Formula & Space group & Case & Method & Remark & Work function [eV] & experiment \\
\hline
ordered RuGe0.5Si0.5 & No. 123 & (110) surface plane, 4.2 Å film & PBE & - & 4.82 & - \\
TiSe2 & - & Sb atom occupying a Ti lattice site in a sheet, under +3% of biaxial strain in its plane, 14.3% Sb & PBEsol & - & 5.54 & - \\
AgInSn & No. 156 & (11-20) surface plane, 8.5 Å film & PBEsol & - & 4.09 & - \\
RuTi & - & (110)-cut slab, about 9 Å thick & PBE & - & 4.55 & - \\
L10 NiFe & No. 123 & (110) surface plane, 7.0 Å film & PBE & - & 4.31 & - \\
TiAl & No. 129 & (100) surface plane, 8.4 Å film & r2SCAN & - & 3.81 & - \\
B20 NiSi & P213 & (001) surface, 8.9 Å film & r2SCAN+rVV10 & - & 4.86 & NiSi (Pnma): work function = 4.84 eV \\
Bi2Sb2Se3Te3 & - & Cl atom occupying a Te lattice site (site 2 of 3) in a sheet, 1 in 6 & PBE & doubtful & 4.53 & - \\
hexagonal close-packed Y & - & (11-20) surface plane, 9.0 Å film & PBE & - & 3.00 & Y (hcp, P63/mmc): work function = 3.1 eV (polycrystal) \\
MgZrRuIn & No. 99 & (110) surface plane, 9.3 Å film & optB88-vdW & - & 3.84 & - \\
WMo2ReS8 & - & Nb substituting for Mo (site 2 of 2) in a sheet, 25% Nb & PBE & - & 4.58 & - \\
Ni2GaSb & Pmn21 & (100) surface, 3.7 Å film & PBEsol & - & 4.51 & - \\
Cu & Fm-3m & (111) surface, 16.8 Å film & PBE & - & 4.75 & work function = 4.86 eV (single crystal, (111) face, photoelectric) \\
Hf4PtCd & No. 12 & (100) surface plane, 11.5 Å film & PBEsol & - & 4.20 & - \\
Au & No. 229 & (001) surface plane, 8.3 Å film & PW91 & - & 4.96 & Au (fcc, Fm-3m): work function = 5.47 eV (single crystal, (001) face) \\
MoAlB MAB phase & - & (001) surface plane, 9.3 Å film & PBEsol & - & 4.41 & - \\